DFT results

Q: What does r2SCAN meta-GGA give for an In atom (neighbours O at 2.10, 2.17, 2.21, 2.30 and 2.57 Å; nearest metal Zn at 3.05 Å; 1.95 Å from the defect) with the most spin in its sphere at an O vacancy holding one H (charge 0; as H on metal; the missing O was bonded to 2 In and 1 Zn; nearest metals In at 2.0 Å, In at 2.0 Å, Zn at 2.2 Å, Ga at 2.9 Å and Ga at 3.0 Å) in amorphous InGaZnO4 (remark: not checked against measurements; a learned potential made the glass; it may ionize in a larger cell; this method's Ga and In couplings were 30 to 70% too small in two measured radicals; the isotropic part lacks core polarization; this form is never the stable one in HSE06)?
A: The isotropic part of the ¹¹⁵In hyperfine tensor is 2542 MHz, the principal hyperfine parameter Aii of ¹¹⁵In (smallest in magnitude) is 2477 MHz, the principal ¹¹⁵In hyperfine coupling constant of intermediate magnitude is 2482 MHz and the strongest principal hyperfine coupling to the indium-115 nucleus is 2667 MHz.